Calculated properties

We ran DD-r²SCAN on interstitial O in InGaZnO4 [P2/m] (with its cations ordered, net spin 0 μB at charge +2 and 1 μB at charge +1) and found that its transition level ε(+2/+1) measured from the VBM is 0.86 eV and its transition level ε(+2/+1) measured down from the CBM is 3.22 eV.